amorphous InGaO_x (In/Ga = 1/5), O atom (bonded to 1 In and 2 Ga; 2.62 Å from the defect) at interstitial H (charge -1; as H on metal; nearest metals In at 1.8 Å, Ga at 2.5 Å, Ga at 2.7 Å, Ga at 2.9 Å and Ga at 3.0 Å); r2SCAN meta-GGA (remark: such values missed their lab check; a learned potential made the glass; usually not the lowest form at this charge); C_Q(¹⁷O): 5.44 MHz; EFG asymmetry parameter η: 0.61